First-principles data

## Ga2Al3YN6 (space group #156), under biaxial strain of -2.4% in the (0001) plane
DFT-HSE06 results
computed band gap: 1.24 eV

## NaLiBa2As2 (space group P-62m)
HSE06@PBE results
computed band gap: 1.40 eV

## Cu7MgO8 (space group #6)
DFT-PBE results
computed band gap: 0.00 eV

## VTa3O10 (space group #38), under biaxial strain of +1.6% in the (001) plane
DFT-PBE results
computed band gap: 1.93 eV

## Zr4CAs4 (space group #139)
DFT-PBEsol results
computed band gap: 0.00 eV

## Ga3NO3 (space group #166), +2% axial strain in the [11-20] direction
HSE06@PBE results
computed band gap: 2.91 eV

## SiAl7 (space group #123)
DFT-r2SCAN results
computed band gap: 0.00 eV

## GeS, freestanding sheet
DFT-HSE06 results
computed band gap: 2.43 eV

## ordered Sn0.4Si0.6 (space group #8)
DFT (LDA) results
computed band gap: 0.25 eV

## Cr2OSe (space group #115)
DFT-PBE results
remark: not the ground state
computed band gap: 0.00 eV

## V2W2S3Se5 (space group #6), in the W2Mo2S3Se5 lattice
DFT-PBE results
computed band gap: 0.00 eV

## ordered Sn0.125Ge0.125Si0.75 (space group #111), at 6 GPa
PBE0 results
computed band gap: 1.30 eV